Simulation summary

DFT-r2SCAN gives rhombohedral CoFe₆ (R3̄) a density of states within about 0.2 eV of the Fermi level of 0.561 states/eV per atom, a spin polarisation near the Fermi level of -52.82 % and a largest spin moment on one atom of 2.598 μB.